Calculated properties

hybrid DFT (HSE06) predicts that V_Si near the a-SiO$_2$/a-InGaZnO$_4$ interface (1.8 angstroms inside the SiO$_2$ (amorphous) from interface 1) (remark: one site in one model; includes a wider rearrangement of the stack; an unsure charge correction; this method missed its lab check) has a thermodynamic charge-state transition energy (0/-2) measured from the valence band top of amorphous InGaZnO$_4$ of 1.91 eV and a thermodynamic charge-state transition energy (-2/-4) measured from the valence band top of amorphous InGaZnO$_4$ of 2.37 eV.